crystal; case; theory; remark; segregation energy relative to the middle of the film (negative = favorable) [eV per Y]
a free-standing (001) film of 6 cation layers cut from antipolar orthorhombic (Pbca) ZrO2; indexed on a 10.1 × 5.3 × 5.1 Å cell, bare, doped with 2 Y for Zr and 1 O vacancy per 53 Å² cell, dopants in the second cation layer; PBEsol on r²SCAN+rVV10 geometries; "the same calculation in r2SCAN+rVV10 missed its lab check; the doped film is only metastable with the dopants in the middle; includes a rearrangement of a face with the dopants in the middle"; -0.537
polar o-phase (Pca21) Hf0.5Zr0.5O2 (111) film with 6 layers of metal ions and vacuum on both sides; polarization parallel to c, Hf and Zr on alternate planes, 1×2 cell, 2 × (OH⁻ added at the polarization's positive face, H⁺ added at its negative face), 2 Y substituting Hf and 1 O vacancy per 91 Å² cell, dopants in the outermost cation layer at the polarization's positive face; LDA on r²SCAN+rVV10 geometries; "the same calculation in r2SCAN+rVV10 missed its lab check; includes a lasting rearrangement of the host"; -1.728